The reaction O-H* + Ru(tmm)(CO)3 → O-Ru(CO)3(tmm·H)* (Ru(tmm)(CO)3 = tricarbonyl(trimethylenemethane)ruthenium) at a full inhibitor layer of pivalic acid (bound by tBuCOOH + OH* → C5H9O2* + H2O; 2.8 per nm²) on amorphous SiO2 with 4.1 OH/nm² (A = 1.45 nm² per cell) was studied in r2SCAN+rVV10 (remark: one patch of a glass that a learned potential made; the slab has a lower form), where its TS bond length of the reacting H–C pair equals 1.19 Å, its TS bond length of the reacting Ru–O pair equals 3.20 Å, its TS bond length of the reacting O–H pair equals 1.62 Å and its TS bond length of the reacting Ru–C pair equals 2.63 Å.
The O atom (of those within 4 Å) whose 1s level changes most at an O vacancy (charge +2) in amorphous 1:1:4 indium-gallium-zinc oxide was studied in LAK with a full core hole on r2SCAN geometries (remark: such values missed their lab check; a learned potential made the glass; some sites include a lasting rearrangement of the glass), where its photon energy at which the O K-edge absorption cross-section rises to 0.25 Mb (mean of 16 sites, 1 eV broadening, calibrated on the experimental ZnO peak) equals 531.78 eV, its 16-site minimum of the O K-shell photoabsorption threshold Eth (0.25 Mb crossing, 1 eV smearing, calibrated to the experimental ZnO peak position) equals 531.12 eV, its O K-edge onset (σ = 0.25 Mb, 1 eV broadening, calibrated to expt. ZnO peak, max. of 16 sites) equals 533.03 eV, its 1σ(E_onset) for O K-edge absorption over 16 sites equals 0.51 eV, its photon energy at which the O K-edge absorption cross-section rises to 0.25 Mb (mean of the 4 sites where the absorber is bonded to 1 In, 1 Ga and 1 Zn, 1 eV broadening, calibrated on the experimental ZnO peak) equals 531.65 eV and its mean O K-edge absorption onset over the 3 sites bonded to 4 Zn (cross-section threshold 0.25 Mb, 1 eV broadening, calibrated to the measured ZnO peak) equals 531.85 eV.
Within BEEF-vdW on rescaled rev-vdW-DF2 geometries, As in place of one Si atom 5.1 Å below the Si-terminated C49-TiSi2(021) surface (axes a < c < b) (remark: the same calculation in rev-vdW-DF2 missed its lab check on pure metals; the real surface would probably be partly covered by its own adatoms) is found to have a substitution energy E_sub with AsH3 gas minus 3/2 H2 as the As reservoir and solid Si as the Si reservoir of -0.31 eV.
Within r²SCAN, an O atom (bonded to 4 In; 3.96 Å from the defect) at an O vacancy holding one H (charge -1; as H on metal; the missing O was bonded to 4 In; nearest metals Ga at 1.7 Å, In at 1.7 Å, In at 1.8 Å, In at 3.2 Å and Zn at 3.6 Å) in amorphous 4:1:1 indium-gallium-zinc oxide (remark: not checked against measurements; a learned potential made the glass; it may ionize in a larger cell; metals trap two of the electrons, and in HSE06 such forms are almost never as stable as charge +1; without the cell's charged background, about 0.2 eV higher per unit of positive charge; with the core hole its sign may differ) is found to have an initial-state ΔBE(O 1s) vs. the O mean in the defect-free film of -0.01 eV and an initial-state O 1s core-level binding energy shift relative to the same atom in the defect-free structure of 0.08 eV.
Within HSE06, a Si dangling bond (backed by three C) with B in place of the Si near the interface of SiO2 on the polar faces of 4H-SiC (0.8 Å into the 4H-SiC from interface 1, the Si face, (0001), of 4H-SiC against SiO2) (remark: one site in one model; this method missed its lab check) is found to have an isotropic hyperfine coupling constant A_iso of the 11B nucleus with the most spin density, charge state -1 of 42.5 MHz.
an As dangling bond (back-bonded to two Ga) near the Al2O3/As-terminated GaAs(001) interface (distance from interface 1 0.7 Å, within GaAs, upper (001) face ending in As and adjoining Al2O3) was studied in r²SCAN (remark: one site in one model; a metastable level in HSE06; the same calculation in HSE06 failed its lab check on Si and SiC), where its Fermi level position above the GaAs VBM where the stable charge state changes between +1 and 0 equals 0.73 eV and its Fermi level position above the GaAs VBM where the stable charge state changes between 0 and -1 equals 0.46 eV.
The reaction C5H7O2* + H* → Hacac at a full inhibitor layer of acetylacetone (enol) (bound by Hacac + OH* → C5H7O2* + H2O; 3.0 per nm²) on hydroxylated monoclinic ZrO2(-111) facet bearing 4.5 bridging OH groups per square nanometer (A = 1.33 nm² per cell) was studied in r2SCAN+rVV10 (remark: this method missed its lab check on layers' densities and losses; a higher saddle may lie on the way; from a constrained structure, not a true saddle), where its Ea equals 2.89 eV.
AlH(N(CH3)2) adsorbed on Al/Sc-terminated Al3Sc(111) was studied in optB88-vdW//rev-vdW-DF2 (remark: the same calculation in rev-vdW-DF2 missed its lab check), where its energy of formation from Al(s), CH4(g), NH3(g) and H2(g) equals 0.41 eV.
gaseous TiCpCl2⁻ (triplet, anion of: dichloro(cyclopentadienyl)titanium) was studied in B2GP-PLYP-D3(BJ)//ωB97X-D3(BJ) (remark: the singlet is spin-contaminated, so the true gap is probably about twice this), where its electronic energy of the singlet state with respect to the triplet state equals 0.30 eV.
Within PBEsol ΔSCF on r2SCAN geometries, a nearest-neighbor Si_Al–O_i pair in alpha-Al2O3 (charge -1, atom: Al with 7 O at 1.82 to 2.36 Å, 2.0 Å from the defect) (remark: such values missed their lab check, which had only other elements) is found to have an Al 2p binding energy shift with respect to the pristine bulk of -0.29 eV.
the second intermediate in the aqueous cleavage of the W-O bond of WO2(OH)-OWO2OH (a cluster model of WO3) by HO2⁻ (keeping its O-O bond) (3 further explicit waters, etchant at 1 mol/L, a path on which the metal first binds the new group; at this point: with the bond whole and a new group other than water on the metal) was studied in B3LYP-D4/C-PCM, where its length of the W–O bond to the leaving group equals 1.978 Å.
Within PBEsol on r2SCAN+rVV10 geometries, a shorted capacitor of wurtzite Al0.67Sc0.33N (0001) between Al(111) electrodes (8 cation planes thick, ordered alloy with zigzag chains of the rarer cation, fcc Al strained to fit the film, abrupt single-domain model, with 1/3 F added for each outermost cation at its top interface, polarized away from the top interface) (remark: not checked against measurements; an electrode reconstructed; an electrode reconstructed in the reference capacitor) is found to have a shift in the top-electrode electron injection barrier, referenced to the stoichiometric interface of 0.64 eV.
Al [Fm-3m] (tensile axis ∥ [100], all other σij = 0) was studied in PBEsol, where its true stress at 1% elongation equals 0.74 GPa, its true stress at 2.5% elongation equals 1.84 GPa, its true stress at 5% elongation equals 3.54 GPa, its true stress at 7.5% elongation equals 5.10 GPa, its true stress at 10% elongation equals 6.54 GPa and its true stress at 12.5% elongation equals 7.81 GPa.
fcc PdH was studied in rev-vdW-DF2 (remark: not checked against measurements; counts from a falsely ferromagnetic state of an element; has imaginary modes), where its ΔGf(200 °C) from Pd(s) and H2(g, 1 bar), harmonic approximation equals -0.035 eV/atom, its ΔGf(300 °C) from Pd(s) and H2(g, 1 bar), harmonic approximation equals -0.025 eV/atom and its ΔGf(400 °C) from Pd(s) and H2(g, 1 bar), harmonic approximation equals -0.015 eV/atom.
Within transition-state theory on optB88-vdW//r2SCAN+rVV10, tetraisopropoxohafnium adsorbed on a full inhibitor layer of butanethiol (bound by BuSH → C4H9S* + ½ H2; 6.1 per nm²) on bare Cu(111) (1.48 nm² cell, gas at 10 Pa) (remark: not checked against measurements; with estimated vibrations) is found to have a log10 of the equilibrium fractional coverage by the intact molecule at 250 °C, ignoring reactions of -7.0.
a peroxo defect of charge +2 arising from hole self-trapping in noncrystalline In-Ga oxide (In:Ga molar ratio 2:1) (on atoms within a few Å of an O site at the VBM, initial O–In bond lengths 2.14, 2.19, 2.20 and 2.27 Å) was studied in HSE06 (remark: a learned potential made the glass; not checked against measurements, and a related check on crystals missed; one site in one model), where its (2+/0) defect level below the bottom of the conduction band equals 1.14 eV and its (2+/0) defect level above the top of the valence band equals 1.25 eV.
Within PBEsol ΔSCF on r2SCAN+rVV10 geometries, an N atom (in C6H18N3Zr; bonded to 2 C and Zr, and to Hf of the surface; one of 2 alike) of the adsorbed product of the step O-H* + Zr(NMe2)4 → O-Zr(NMe2)3* + HNMe2 on hydroxylated monoclinic HfO2(-111) surface (2.3 terminal OH/nm², 2.3 bridging OH/nm²) (adsorbed at a surface density of 0.76 × 10¹⁴ per cm²) (remark: not checked against measurements; the product may have lower forms) is found to have a N 1s core-electron binding energy shift (ΔCEBE) from N attached to 2 C and one Zr in gaseous Zr(N(CH3)2)4 of 0.16 eV.
The Y_C defect in 4H-SiC (4H, C(k) site, q = +2, 1 unpaired e⁻, off-center Y) was studied in PBEsol (partly with r2SCAN force constants) + T-matrix (remark: not checked against measurements; the defect's scattering is probably a little low; a weak resonance can come from the cell's size; leaves out scattering by the defect's spin or reorientation; from a small supercell, whose images affect the defect strongly), where its resonance frequency for phonon scattering equals 2.6 THz.
Within r2SCAN on r2SCAN+rVV10 geometries, B substituting for Al at the 180° domain wall on (21-30) in wurtzite AlN (defect of charge 0, one per 83 Å² of domain wall, +4% biaxial strain at right angles to the polar axis, IDB* advancing by moving its pre-existing kinks (one every 2½ cells)) (remark: not checked against measurements) is found to have an easier-direction activation barrier for a domain-wall step across the defect of 0.698 eV, a barrier to the wall stepping through the defect in the less favorable direction of 0.730 eV, an overall energy barrier for the domain wall to pass the defect, easier direction of 0.935 eV, a maximum cumulative energy rise as the domain wall passes the defect, harder direction of 0.935 eV and an intrinsic domain-wall motion barrier (no defect) for the same wall area of 0.678 eV.
Within transition-state theory on rev-vdW-DF2 on r2SCAN+rVV10 geometries, one Ne atom in fluorosilicate glass (SiOF) with 7% F (modelled as Si36F8O68) (remark: not checked against measurements; the glass is a bond-switching model; uncertain by an order of magnitude or more; a real film may be far more permeable; in some cells the top is approximate, as no saddle converged) is found to have a dilute-gas permeability at 25 °C (log10 of the value in mol/(m s Pa), median of 5 cells) of -18.5, a dilute-gas permeability at 200 °C (log10 of the value in mol/(m s Pa), median of 5 cells) of -16.7, a dilute-gas permeability at 400 °C (log10 of the value in mol/(m s Pa), median of 5 cells) of -15.7 and a dilute-gas permeability at 900 °C (log10 of the value in mol/(m s Pa), median of 5 cells) of -14.7.
Within ωB97M-V without VV10//ωB97X-D3(BJ), gaseous RhCp(NH3) (name: ammine(cyclopentadienyl)rhodium) (remark: not checked against measurements) is found to have an average static electronic dipole polarizability of 15.4 Å³.
Ta at the coincidence interface of Ru(0001) with Ti-terminated TiN(111) (one solute atom per 1.01 nm², matched at 16:13 surface cells, rotated by 13.9°, TiN strained by 0.3% and 0.3%) was studied in PBEsol (remark: the same calculation in r2SCAN missed its lab check; an idealized interface, with no sites tried inside the TiN; the conductor would break within itself first), where its Rice-Wang change in work of separation per solute atom, solute on the TiN fracture surface (negative if embrittling) equals 3.20 eV.
Within ωB97M-V//ωB97X-D3(BJ), the gas-phase dissociation Hdmae⁺ → CH2NMe2⁺ + CH2OH (parent molecule: 2-dimethylaminoethanol) (remark: not checked against measurements) is found to have a D(0 K) of 1.26 eV.
Within ωB97M-V/SMD//B3LYP-D4 with no outer waters, aqueous [Zn(C6H4N3)(H2O)5]⁺ (octahedral, singlet, ligand bound by 1 ring N; ligand, in any protonation state: benzotriazole) is found to have a Wiberg bond index between Zn and the ring N of the ligand of 0.17, a lowest Zn–O(H2O) WBI of 0.10 and a highest Wiberg bond index (WBI) between Zn and a coordinated water molecule of 0.12.
Within RPBE//rev-vdW-DF2, CH3CH(CH2)CH3 on Al-terminated Al3Ti(110) (remark: the same calculation in rev-vdW-DF2 missed its lab check) is found to have a formation energy w.r.t. CH4(g) + H2(g) of 3.31 eV.
The band of the Hf-Cl stretch of Cl bonded to Hf (2 modes per cell) at the reacting site after the step O-H* + HfCl4 → O-HfCl3* + HCl on OH/H-terminated Si(100)-(2×1) (one of each per dimer, all OH on the same side of the dimer row) (in-plane cell area of 1.2 nm²) was studied in r2SCAN+rVV10 (remark: not checked against measurements; this method's intensities are noisy on Si and Ge, and weak ones by twofold or more; the product may have lower forms), where its infrared intensity per cell for polarization perpendicular to the surface equals 16 km/mol.
the dissociative attachment process e + IF7 → F + IF6⁻ in the gas phase was studied in PBE0-D3(BJ)//ωB97X-D3(BJ) (remark: not checked against measurements), where its 0 K thermochemical threshold energy equals -3.83 eV.
Pca2_1 ZrO2:(Gd,Ga) with 6.25% Gd and 6.25% Ga on the cation sublattice and 3.12% charge-compensating V_O on the O sublattice (zero stress, one Zr28Gd2Ga2O62 special quasirandom structure (SQS)) was studied in r²SCAN, where its mean strain-clamped static permittivity, electronic plus ionic equals 37.6, its ε11^S (static, a = long axis) equals 21.0, its εb at fixed strain (static) equals 27.5 and its εc at fixed strain (static, polar axis) equals 64.2.
the reaction MoO2Br2(g) + 3/8 (CH3)2NNH2(g) → Mo(s) + 3/4 CO2(g) + 3/8 N2(g) + 2 HBr(g) + 1/2 H2O(g) was studied in optB88-vdW//rev-vdW-DF2 (remark: this method missed its lab check, putting depositions too far uphill), where its reaction energy without zero-point or thermal corrections equals 1.69 eV, its reaction Gibbs energy at 200 °C with all gaseous species at partial pressures of 1 bar equals 0.06 eV, its reaction Gibbs energy at 300 °C with all gaseous species at partial pressures of 1 bar equals -0.23 eV and its reaction Gibbs energy at 400 °C with all gaseous species at partial pressures of 1 bar equals -0.52 eV.
CH2CCH2(a) → CH2CCH(a) + H(a) on the Ir(211) facet was studied in r2SCAN+rVV10//rev-vdW-DF2 (remark: not checked against measurements), where its energy of reaction with all species adsorbed separately equals -0.69 eV.
Within r²SCAN, an O atom (bonded to 2 Ga and 2 Zn at 1.90 to 2.12 Å) in non-crystalline Ga-Zn oxide of metal composition Ga:Zn = 5:1 (pristine structure from quench run 1) (remark: such values missed their lab check; a learned potential made the glass) is found to have a C_Q(¹⁷O) of 2.40 MHz and an electric-field-gradient (EFG) asymmetry η of 0.44.
A Ga atom (with a share of the trapped electrons; neighbours O at 1.86, 1.89 and 1.94 Å; nearest metal Ga at 2.41 Å; 3.6 Å from the defect) at an O vacancy holding one H (charge -1; as H on metal; the missing O was bonded to 4 Ga; nearest metals Ga at 1.9 Å, Ga at 2.1 Å, Ga at 2.2 Å, Ga at 2.3 Å and Ga at 3.2 Å) in a-Ga2O3 was studied in r²SCAN (remark: not checked against measurements; a learned potential made the glass; metals trap two of the electrons, and in HSE06 such forms are almost never as stable as charge +1; without the cell's charged background, about 0.2 eV higher per unit of positive charge; with the core hole its sign may differ), where its initial-state ΔBE(Ga 1s) vs. the Ga mean in the defect-free film equals -0.08 eV and its initial-state Ga 1s core-level binding energy shift relative to the same atom in the defect-free structure equals -0.29 eV.